Task: estimate the r2SCAN+rVV10 result for the reaction Ru(tmm)(CO)3 → Ru(tmm)(CO)2* + CO (Ru(tmm)(CO)3 = tricarbonyl(trimethylenemethane)ruthenium) at a full inhibitor layer of butyl(dimethylamino)dimethylsilane (bound by SiMe2(nBu)(NMe2) + H* → SiC6H15* + C2H7N; 2.1 per nm²), less one molecule per cell, on amorphous SiO2 with 4.1×10¹⁴ OH/cm² (in-plane cell area 1.45 nm²) (remark: one patch of a glass that a learned potential made; the slab has a lower form).
Answer: Bader charge of the reacting O atom at the transition state -1.47 e, Bader charge of the reacting Ru atom at the transition state 0.85 e and Bader charge of the reacting C atom at the transition state 1.09 e